Calculated properties

r²SCAN+rVV10//rev-vdW-DF2 predicts that *SiH(CH3)3 → *Si(CH3)3 + *H on Ru(0001) predosed with chlorine to 5.9 atoms nm⁻² (cell cross-section 1.02 nm^2) (remark: the same calculation in rev-vdW-DF2 missed its lab check on clean surfaces' barriers; the clean surface's value is doubtful; it binds differently on the clean surface) has a change in transition-state energy from the clean surface, with both energies relative to the gas of -0.27 eV.